First-principles data

Calculations on a bilayer of ZrSSe (S-Zr-Se from the bottom) in AbC BcA stacking (site letters run upward through the stack, cations lowercase and anions uppercase) with HSE06-D3(BJ) on r2SCAN+rVV10 geometries (remark: not checked against measurements) yield an electrostatic potential jump from the vacuum below to the vacuum above of -146.9 mV. Calculations on a parallel bilayer of H-WTe2 on HfS2 in AbC BcB stacking (site order bottom to top, uppercase = anion, coherently strained layers) with optB86b-vdW (remark: not checked against measurements; rough, as the gap is nearly or fully closed) yield an electrostatic potential jump from the vacuum below to the vacuum above of 454.5 mV, a rigid-layer shear mode frequency of 12.5 cm⁻¹ and an interlayer breathing mode frequency in the rigid-layer approximation of 27.5 cm⁻¹. With HSE06-D3(BJ) on r2SCAN+rVV10 geometries, we obtain for a CdI₂-type ZnBr₂ layer stacked antiparallel on ZrS₂ in the AbC BaC configuration (site order bottom to top, uppercase = anion, coherently strained layers) (remark: not checked against measurements) an electrostatic potential jump from the vacuum below to the vacuum above of 45.7 mV. With rev-vdW-DF2, we obtain for bilayer MoSSe with the Se–Se interface (S–Mo–Se/Se–Mo–S) and AbA BcB stacking (P = 1 GPa along the layer normal, ABC notation starting at the bottom, uppercase for anion sites) (remark: not checked against measurements) an electrostatic potential jump from the vacuum below to the vacuum above of -51.6 mV, a rigid-layer shear mode frequency of 22.1 cm⁻¹, an interlayer breathing mode frequency in the rigid-layer approximation of 38.0 cm⁻¹, a VB splitting at K (top two bands) of 62 meV and an electrostatic potential offset Δφ of the upper layer relative to the lower (averaged over atomic positions) of -47.7 mV. Calculations on ZrSSe over SnS₂ (Se, Zr and S planes from the bottom up) at the AbC AcB/AbC BaC midpoint stacking (site order bottom to top, uppercase = anion, coherently strained layers) with HSE06-D3(BJ) on r2SCAN+rVV10 geometries (remark: not checked against measurements) yield an electrostatic potential jump from the vacuum below to the vacuum above of 28.6 mV. With rev-vdW-DF2, we obtain for ZrSSe (S-Zr-Se from the top) on SnSe₂ in the AbC CbA stacking (site order bottom to top, uppercase = anion, coherently strained layers) (remark: not checked against measurements) an electrostatic potential jump from the vacuum below to the vacuum above of -16.2 mV. Calculations on the PtSSe-on-GaS bilayer, AbbA CaB stacked, with the PtSSe layer ordered Se-Pt-S upward (site order bottom to top, uppercase = anion, coherently strained layers) with optB86b-vdW (remark: not checked against measurements) yield an electrostatic potential jump from the vacuum below to the vacuum above of -774.6 mV, a rigid-layer shear mode frequency of 16.4 cm⁻¹ and an interlayer breathing mode frequency in the rigid-layer approximation of 27.9 cm⁻¹. Calculations on bilayer Al₂Se₃ in the α-In₂Se₃ structure with oppositely polarized layers (octahedral sides inward, AbBcA BaCcB stacking) (site letters run upward through the stack, cations lowercase and anions uppercase) with HSE06-D3(BJ) on r2SCAN+rVV10 geometries (remark: not checked against measurements) yield an electrostatic potential jump from the vacuum below to the vacuum above of 13.0 mV. Calculations on a bilayer of PtSSe (S-Pt-Se from the bottom) in AbC AbC stacking (sites lettered from the bottom, anions in capitals) with rev-vdW-DF2 (remark: not checked against measurements) yield an electrostatic potential jump from the vacuum below to the vacuum above of 1100.8 mV, a rigid-layer shear mode frequency of 28.1 cm⁻¹ and an interlayer breathing mode frequency in the rigid-layer approximation of 27.0 cm⁻¹. Calculations on a bilayer of SnSSe (Se-Sn-S from the bottom) on SnSe2 in AbC AcB stacking (sites lettered from the bottom, anions in capitals, strained to a common lattice) with rev-vdW-DF2 (remark: not checked against measurements) yield an electrostatic potential jump from the vacuum below to the vacuum above of -310.0 mV, a rigid-layer shear mode frequency of 19.2 cm⁻¹ and an interlayer breathing mode frequency in the rigid-layer approximation of 28.6 cm⁻¹. With rev-vdW-DF2, we obtain for PtSSe (Se-Pt-S from the top) on HfS₂ in the AbC CbA stacking (site order bottom to top, uppercase = anion, coherently strained layers) (remark: not checked against measurements) an electrostatic potential jump from the vacuum below to the vacuum above of 816.8 mV. Calculations on a bilayer of WSiGeN4 (N-Si-N-W-N-Ge-N from the bottom) in AbBcBbA CbBaBbC stacking (site letters run upward through the stack, cations lowercase and anions uppercase) with HSE06-D3(BJ) on r2SCAN+rVV10 geometries (remark: not checked against measurements) yield an electrostatic potential jump from the vacuum below to the vacuum above of -992.9 mV.